Simulation summary

crystal & space group & case & functional & remark & result \\
\hline
As$_2$S$_2$Se & R3m, #160 & - & v2-sregTM & doubtful & hole mass (harmonic mean over directions) 0.419 m_e \\
In6NP4As & P3m1 & at 1 GPa & PET-OMat-S (machine-learned potential) & - & lowest optical phonon at the zone centre (negative if imaginary) 29.92 cm⁻¹ \\
Cu$_2$HgGeTe$_2$SSe & Cm, #8 & - & GGA-PBEsol & - & volume 24.4 Å³ per atom \\
L21 ZrPd$_2$In & - & - & revTPSS & - & formation energy -0.73 eV per atom \\